1. HfSe2Te2Ti, two-dimensional structure, uniaxially strained by +0.5% along a shortest lattice vector: GGA-PBE (remark: doubtful) DOS within ~0.2 eV of EF 0.280 states/eV per atom
2. TaNbCN in Pmm2, +2.4% biaxial strain in the (010) plane: GGA-PBE DOS within ~0.2 eV of EF 0.583 states/eV per atom, average Fermi velocity 3.444 10⁵ m/s, strain-induced change in total energy 26.10 meV per atom, average in-plane stress (tensile positive) 14.79 GPa
3. orthorhombic Ag2CuSn in Pmm2: DFT-LDA (remark: doubtful: the k-mesh, or the interpolation on it, may be too coarse) DOS within ~0.2 eV of EF 0.279 states/eV per atom
4. HfTa2Si6 in C222, +2.4% biaxial strain in the (010) plane, other dimensions held: WC DOS within ~0.2 eV of EF 0.233 states/eV per atom